We ran PBEsol on a (110)-stacked superlattice of SrO and BaO, both in the sodium chloride structure (1/1 cation-plane stacking, stress-free, P4mm, pseudocubic a ≤ b) (remark: not checked against measurements; functionals disagree on how polar it is) and found that its site-averaged Sr polar displacement δ$_{a}$ is 0.000 Å, its site-averaged Sr polar displacement δ$_{b}$ is 0.000 Å and its polar displacement parallel to c averaged over strontium sites is 0.147 Å.

We ran RPA@PBEsol//r2SCAN+rVV10 on the reaction HF(g) → HF(surface, split or whole) on initially bare Si0.5Ge0.5(100), with buckled dimers (p(2×2)), after adsorbing 6.5 HF per nm² (1.23 nm² cell) (remark: r2SCAN+rVV10 missed its lab check on metals; a rebuilt layer, which a real surface needn't reach; one random arrangement of the alloy) and found that its mean reaction energy between zero coverage and this coverage is -1.97 eV.

When substitutional Zr on the Mo site in freestanding 2H-MoS$_{2}$ monolayer is calculated with r2SCAN+rVV10 (remark: such values missed their lab check), the double acceptor level (−/2−) above E$_{v}$ is 1.69 eV, the double acceptor level (−/2−) below E$_{c}$ is 0.08 eV and the vacuum-aligned ε(-1/-2) is -4.47 eV.

When O-site vacancy in 1:5 In:Zn amorphous oxide (cation atomic ratio) (realization no. 3 of the 150-atom cell, electron chemical potential at the CBM, atomic reference ½O$_{2}$) is calculated with HISS (remark: a learned potential made the glass; not checked against measurements; the highest saddle's energy is only estimated; corrected for the glass's own relaxation; a lower path may be missing), the sum of the lowest formation energy and the long-range migration barrier, charge +2 is 4.27 eV.

We ran RPBE//r2SCAN+rVV10 on the reaction Al(HCOO)2* + F* → AlF(HCOO)2(g) at the added Al atom (originally bonded to 5 F) on α-AlF$_{3}$(01$\bar{1}$2) with one extra AlF$_{3}$ formula unit (surface area of 1.92 nm² per cell) (remark: not checked against measurements) and found that its energy change on desorption of the etch product is 2.21 eV.

We ran HSE06+D3(BJ)//r2SCAN+rVV10 on a 4-atom W nucleus on low-cristobalite SiO$_{2}$(101) covered with 4.9 Si-CH$_{3}$ moieties per nm² (unreacted with the surface) (remark: the same calculation in r2SCAN+rVV10 missed its lab check; a lower flat form between the capping groups may have been missed; the flat form isn't level) and found that its energy of the heaped or upright form less the flat-lying form is -0.83 eV.

We ran r2SCAN with half a core hole on an O atom (neighbours Ga at 1.82 Å (which has 4 O), In at 2.13 Å (5 O), In at 2.22 Å (5 O)) in low-density non-crystalline InGaZnO$_{4}$ (mass density 4.75 g/cm³) (sample 2, generated by quenching, no defect introduced, smeared by 1 eV, energy axis anchored to the peak position measured for ZnO) (remark: not checked against measurements; a learned potential made the glass) and found that its absolute height of the 1st of 2 peaks in the oxygen K-edge absorption spectrum is 0.95 Mb and its O K-edge XANES peak height (absolute cross section, 2nd of 2 peaks) is 1.03 Mb.

When an isolated C⁰–Cu⁰ atom pair (zero of energy at infinitely separated atoms, lowest electronic state obtained) is calculated with scalar-relativistic PBE0 (remark: not checked against measurements), the interaction potential at an internuclear distance of 0.125 Å is 8460.9 eV, the interaction potential at an internuclear distance of 0.15 Å is 6127.3 eV, the interaction potential at an internuclear distance of 0.2 Å is 3474.6 eV, the interaction potential at an internuclear distance of 0.25 Å is 2137.6 eV, the interaction potential at an internuclear distance of 0.3 Å is 1409.3 eV and the interaction potential at an internuclear distance of 0.35 Å is 980.6 eV.

When the recoil ejection of NH2 from the surface of aminated monoclinic HfO2(001), with 3.8 bridging NH2 and 3.8 bridging OH per nm² (kick along the outward normal to the group NH2 as a whole, which has 2 N-Hf bonds to the surface and whose N lies 0.82 Å below the highest atom, 1.06 nm² cell at 0 K) is calculated with PBEsol on r2SCAN geometries (remark: not checked against measurements), the energy to remove a neutral NH$_{2}$ fragment to infinity without any relaxation is 5.32 eV.

When HCN* → CH* + N* on C49 TiSi$_{2}$(021) (Si-terminated, a < c < b setting) is calculated with harmonic transition-state theory on rev-vdW-DF2 (remark: this method missed its lab check on barriers), the log10 of the forward rate coefficient in s⁻¹ at 200 °C is 5.4, the log10 of the forward rate coefficient in s⁻¹ at 300 °C is 6.7, the log10 of the forward rate coefficient in s⁻¹ at 400 °C is 7.7, the log10 of the backward rate constant in site⁻¹ s⁻¹ at 300 °C and unit coverages is -3.6 and the log10 of the probability of reaction per surface impingement from the gas at 300 °C is 0.0.

When the gas-phase dissociative electron attachment e⁻ + Zr(NEt2)2 → Zr(NEt2)⁻ + NEt2 is calculated with ωB97M-V//ωB97X-D3(BJ) (remark: not checked against measurements; a ground state's spin is unsure; spin-contaminated), the thermochemical threshold E$_{th}$(0 K) is 3.34 eV.

When CCCHCHCHCHCHCO adsorbed on Cu(111) is calculated with rev-vdW-DF2 (remark: this method missed its lab check), the formation energy referenced to gas-phase CH$_{4}$, H$_{2}$O and H$_{2}$ is 11.89 eV.

We ran LAK on r2SCAN geometries on an In atom (bonded to 6 O at 2.14 to 2.30 Å) (the higher in coupling of 2 such) in amorphous In-Ga-Zn-O (In:Ga:Zn = 4:1:1) (pristine, quenched model 4) (remark: such values missed their lab check, which had only other elements; a learned potential made the glass) and found that its C_Q(¹¹⁵In) is 94 MHz.

We ran HSE06 on P$_\text{N}$ in gallium(III) nitride (net spin moment: 1 μB for charge +1, 0 μB for charge 0) (remark: from an extrapolated curve; such barriers missed their lab check, and real ones can be far lower) and found that its classical hole-capture energy barrier from the crossing of the configuration-coordinate curves, initial charge 0 is 0.02 eV and its activation barrier for capture of a hole at charge 0, Marcus model is 0.03 eV.

When a 4-layer stack of BN in Ab Bc Ca Ac stacking (stacking written from the bottom layer up, anion sites capitalized) is calculated with LDA (remark: not checked against measurements; the LDA lacks long-range dispersion), the per-interface interlayer cohesive energy is 10.18 meV/Å^2.

We ran r2SCAN+rVV10 on the reaction O-H* + AlEt3 → O-AlEt2* + C2H6 (first ligand exchange) on (0001)-oriented α-Al$_{2}$O$_{3}$ with a hydroxylated surface, 15.3 bridge-bonded OH per nm² (A = 1.37 nm² per surface cell) and found that its TS distance between the H and C atoms that become bonded is 1.51 Å, its TS distance between the Al and O atoms that become bonded is 1.78 Å, its TS bond length of the O–H bond that is cleaved is 1.13 Å, its TS bond length of the Al–C bond that is cleaved is 2.16 Å and its lower bound on ν$_{imag}$ at the transition state is 521 1/cm.

When antipolar o-HfO$_{2}$ (Pbca) with Ti substituted at 18.8% of the cation sites (stress-free, Hf$_{26}$Ti$_{6}$O$_{64}$ SQS supercell, one configuration) is calculated with HSE06 on r2SCAN+rVV10 geometries (remark: not checked against measurements), the calculated energy gap (counting any defect levels) is 4.3 eV.

We ran LAK on r2SCAN geometries on an O atom (bonded to 2 In and 2 Zn; 2.95 Å from the defect) at an O vacancy (charge +2; the missing O was bonded to 1 In and 3 Zn; nearest metals Zn at 2.0 Å, Zn at 2.3 Å, In at 2.4 Å, Zn at 2.6 Å and Zn at 3.3 Å) in amorphous In-Ga-Zn oxide (In:Ga:Zn = 1:1:4) (remark: such values missed their lab check; a learned potential made the glass; the sign means little, as η is near 1) and found that its oxygen-17 quadrupolar coupling C_Q is 3.56 MHz.

We ran ωB97M-V//ωB97X-D3(BJ) on gaseous BOI (name: iodooxoboron) and found that its E(cation, optimized) − E(cation, neutral geometry) is -0.01 eV.

When Al-site Cd at the (111) ISF in aluminium (space group Fm$\bar{3}$m) is calculated with r2SCAN (VASP) (remark: this method missed its lab check; no larger than its uncertainty), the change in fault energy per 1% of sites, estimated for a dilute random solid solution is 0.3 mJ/m².

We ran r2SCAN+rVV10 on single Ca adatom on a free-standing pristine 1T-HfS$_{2}$ monolayer (remark: not checked against measurements; may not be converged; assumes that the spin changes freely) and found that its out-of-plane migration barrier through the layer from the landing site is 5.37 eV.

We ran HSE06-D3//r2SCAN+rVV10 on SiHMe3 adsorbed on Si(100)-(2×1), with one H on each dimer atom (molecular adsorption, coverage 0.85 nm⁻²) (remark: not checked against measurements) and found that its adsorption energy, negative when adsorption is favourable is -0.43 eV.

When the elementary step MoO$_{2}$* + * → MoO* + O* on tetragonal MoSi$_{2}$(112) with Si termination is calculated with harmonic transition-state theory on rev-vdW-DF2 (remark: this method missed its lab check on barriers; a much lower path may exist), the log10 of the forward rate coefficient in s⁻¹ at 200 °C is 0.2, the log10 of the forward rate coefficient in s⁻¹ at 300 °C is 2.4, the log10 of the forward rate coefficient in s⁻¹ at 400 °C is 3.9 and the log10 of the backward rate constant in site⁻¹ s⁻¹ at 300 °C and unit coverages is 5.2.

When rutile TiO2 with 1 Lu for Ti and 1 Ta for Ti in 8 formula units (lowest arrangement found, stress-free, space group Cm, the ideal rutile cell's axes a ≤ b, single domain at 0 K and fixed strain) is calculated with PBEsol (remark: the same calculation in r2SCAN+rVV10 missed its lab check; a very soft mode makes the permittivity uncertain along one axis; functionals disagree over twofold along one direction; the cell is polar, so this may be a frozen ferroelectric's response; its symmetry isn't settled; undoped rutile TiO2 comes out much too soft), the mean static dielectric constant ε$_{0}$ is 780, the ε$_{a}$(0) is 1110, the static κ along the b axis is 1110 and the static k value in the c direction is 119.